Calculated properties

With r2SCAN+rVV10, we obtain for CsSnBr3 (P-1) a heat of formation of -1.35 eV/atom.
Calculations on HoS (Fm-3m) with PBE yield a mass per unit volume of 7.91 g/cm^3, a decomposition energy (negative if stable) of -185 meV atom⁻¹ and a DOS at EF of 0.44 per eV per atom.
With r2SCAN+rVV10, we obtain for Ba3TiS5 (P63/mcm) a site magnetic moment (max.) of 0.09 μB, a magnetic polarization J of 0.01 T, a spin polarization ratio at the Fermi energy (absolute value) of 7 % and a FM stabilisation energy against the most favourable competing order of 6 meV per magnetic atom.
Calculations on MnNiCuGe (F-43m) with r2SCAN yield a mass per unit volume of 8.31 g/cm^3, an E_coh of 4.06 eV/atom and a DOS at EF of 0.343 per eV per atom.
With r2SCAN, we obtain for Li2Dy2O(PO4)2 (I-42m) (remark: 4f moments left out) a net magnetic moment μ of 0.00 μB/atom.
With r2SCAN+rVV10, we obtain for PdS2Br6 (P-1) an average volume per atom of 28.3 A^3/atom.
With PBE, we obtain for Li3U2Sb3 (P63/mcm) a mass per unit volume of 7.29 g/cm^3, a decomposition energy (negative if stable) of 57 meV atom⁻¹, an E_coh of 3.56 eV/atom and a DOS at EF of 0.94 per eV per atom.
With HSE06, we obtain for Bi2MgTe4 (R-3m) a calculated electronic band gap of 1.22 eV.
With HSE06, we obtain for BaPbBr4 (C2/c) a calculated smallest direct band-gap energy Eg,dir of 4.25 eV.
With PBE, we obtain for LiRh6Ga (Cmmm) an average volume per atom of 13.8 A^3/atom.
Calculations on DyAgSb2 (P4/nmm) with r2SCAN yield a mass per unit volume of 8.72 g/cm^3, a decomposition energy (negative if stable) of -5 meV atom⁻¹ and a DOS at EF of 0.25 per eV per atom.
Calculations on Cs2UO2Br4 (P21/c) with r2SCAN yield an incompressibility of 11 GPa.